Simulation summary

Crystal & Symmetry & Case & Theory & Remark & Result \\
\hline
PbHgEu & P6₃mc, no. 186 & - & HISS & - & average volume per atom 29.5 Å³/atom \\
PtRuLaSi₂ & P4/nmm, no. 129 & - & vdW-DF2 & - & average volume per atom 19.5 Å³/atom \\
Ga₄V₈BC₃ & R3m, no. 160 & (0001) plane strained biaxially by +1.6% & v2-sregTM & - & average DOS within approximately ±0.4 eV of the Fermi level 0.559 states/eV per atom \\
DyInSe2 & R-3m & - & SevenNet-0 (machine-learned potential) & - & elastic modulus C44 19.26 GPa; isotropic Poisson ratio (VRH) 0.289; v_L (polycrystal) 3.210 km/s; S-wave velocity of the polycrystalline material 1.749 km/s; θ_D^el 189.3 K \\
Al₃CoW₂ & R-3m, no. 166 & biaxially strained by +3% in the (0001) plane, cell otherwise fixed & BLYP & - & average DOS within approximately ±0.2 eV of the Fermi level 0.324 states/eV per atom \\
LaMg₂Li & Fm-3m, no. 225 & - & GW (G0W0 from PBEsol) & - & theoretical bandgap 0.00 eV \\
TiHgK₂Se₄ & I-42m, no. 121 & - & MACE-MPA-0+D3(BJ) (machine-learned potential) & without LO-TO splitting & top zone-centre optical mode 302 cm⁻¹ \\
C₂N₄O₄Te₃ & C2/c, no. 15 & - & rVV10 & - & average volume per atom 17.3 Å³/atom \\
AlHg₂CuTe₄ & Pmn2₁, no. 31 & -2% [100] uniaxial strain & PET-OMAD-S+D3(BJ) (machine-learned potential) & - & average volume per atom 29.2 Å³/atom \\
CoCa₈ & Fm-3m, no. 225 & -0.75% [110] uniaxial strain & DFT-PBEsol & doubtful & average DOS within approximately ±0.2 eV of the Fermi level 0.779 states/eV per atom \\
Ag₂Sr₂PSb & P-6m2, no. 187 & biaxially strained by +4.5% in the (10-10) plane, cell otherwise fixed & DFT-PBEsol & - & average distance from each atom to its closest neighbor 2.875 Å; minimum distance from Sr to its nearest neighbors 3.311 Å; maximum first-shell bond length around strontium 3.577 Å \\
C₁₈H₄Cl₄As₄S₄ & P-1, no. 2 & +3% [001] uniaxial strain & r2SCAN+D4 & - & elastic strain energy 1.550 meV atom⁻¹; tension-positive uniaxial stress 1.089 GPa \\
Cs2AlGaC4O12 & P-1 & - & DFT-PBEsol & - & strong-absorption onset (α = 10 μm⁻¹) 5.186 eV; reflectance at 589 nm 7.655 %; refractive index at a wavelength of 589 nm 1.765; optical extinction coefficient at a wavelength of 589 nm 0.000; refractive index at a wavelength of 193 nm 2.140; optical extinction coefficient at a wavelength of 193 nm 0.549 \\
AlFeRuTa & F-43m, no. 216 & - & DFT-r2SCAN & - & hole effective mass m_h* harmonically averaged over directions 0.397 m0; isotropic shear modulus μ (Hill approximation) 148.3 GPa; Young's modulus E in the Hill approximation 370.5 GPa; elastic modulus C11 444.4 GPa; elastic modulus C12 147.6 GPa \\
AlBN₂ & R3m, no. 160 & - & DFT-r2SCAN & - & average volume per atom 8.2 Å³/atom \\
Al₂RhFe & P4/mmm, no. 123 & - & WC & - & average DOS within approximately ±0.2 eV of the Fermi level 0.674 states/eV per atom; average Fermi velocity 3.217 10⁵ m/s; spin polarisation near the Fermi level -48.60 %; maximum spin magnetic moment on a single atom 0.379 Bohr magnetons \\